Calculated properties

1. α-cristobalite SiO2(101) (4.9 single silanols per nm²) with adsorbed H2, molecular adsorbate, areal density 0.61 nm⁻²: ωB97M-V//r²SCAN+rVV10 (remark: the same calculation in r2SCAN+rVV10 missed its lab check) adsorption energy E_ads (negative = exothermic) -0.08 eV
2. 1,2,4-triazole adsorbed on bare Ru(0001), molecular adsorbate, areal density 0.99 nm⁻²: r²SCAN+rVV10 (remark: this method missed its lab check) adsorption energy E_ads (negative = exothermic) -1.61 eV
3. MoO2Cl2 adsorbate on non-crystalline HfO2 with an areal density of 6.7 OH groups per nm², molecular adsorbate, areal density 0.84 nm⁻²: r²SCAN+rVV10 (remark: not checked against measurements; one small patch, and a learned potential made the glass) adsorption energy E_ads (negative = exothermic) -1.93 eV
4. HNMe2 adsorbed on fluorinated α-Al2O3(0001), with 15.3 bridging F per nm², molecular adsorbate, areal density 0.73 nm⁻²: RPBE-D3//r²SCAN+rVV10 (remark: not checked against measurements) adsorption energy E_ads (negative = exothermic) -0.28 eV
5. AlCl3/Si(100)-(2×1)-F (one F bonded to each dimer atom), molecular adsorbate, areal density 0.85 nm⁻²: RPA+rSE@PBEsol//r²SCAN+rVV10 (remark: not checked against measurements; counts from the monomer, though the vapour can be largely dimers; at best metastable, as a reacted form is lower in r2SCAN+rVV10) adsorption energy E_ads (negative = exothermic) -1.05 eV
6. PH3 on the 2×1 Ge(100) surface, each dimer half OH- and half H-terminated, with the OH ends all on one side of the row, molecular adsorbate, areal density 0.78 nm⁻²: r²SCAN+rVV10 (remark: not checked against measurements) adsorption energy E_ads (negative = exothermic) -0.34 eV
7. aniline adsorbed on hydroxylated monoclinic ZrO2(-111), with 4.5 bridging OH per nm², molecular adsorbate, areal density 0.75 nm⁻²: ωB97M-V//r²SCAN+rVV10 (remark: not checked against measurements; a bond of the surface opens) adsorption energy E_ads (negative = exothermic) -1.59 eV
8. H2O(ads) on TiN(100) with N/Ti termination: r²SCAN+rVV10//rev-vdW-DF2 (remark: the same calculation in rev-vdW-DF2 missed its lab check) E_ads (negative if bound) -0.72 eV
9. Al(CH3)3 adsorbed on Al/Ni-terminated NiAl(110) precovered with 0.6 iPr-amd per nm², 1.64 nm² cell, iPr-amd: N,N'-diisopropylacetamidinate: r²SCAN+rVV10//rev-vdW-DF2 (remark: the same calculation in rev-vdW-DF2 missed its lab check on clean surfaces) E_ads (negative if bound) -1.11 eV
10. AlMe3 adsorbed on a free monolayer of WS2, molecular adsorbate, areal density 0.72 nm⁻²: r²SCAN+rVV10 (remark: not checked against measurements; counts from the monomer, though the vapour can be largely dimers) adsorption energy E_ads (negative = exothermic) -0.53 eV
11. H2 on amorphous Si3N4 (4.3 NH2 and 4.3 NH per nm²), molecular adsorbate, areal density 0.86 nm⁻²: RPBE-D3//r²SCAN+rVV10 (remark: not checked against measurements; one small patch, and a learned potential made the glass; the surface is metastable, as it has a lower form) adsorption energy E_ads (negative = exothermic) -0.13 eV
12. SiClF3 on the Si-terminated (111) surface of NiSi2: RPBE//rev-vdW-DF2 (remark: the same calculation in rev-vdW-DF2 missed its lab check) E_ads (negative if bound) 0.13 eV, formation energy referenced to gas-phase HF, SiH4, HCl and H2 -4.03 eV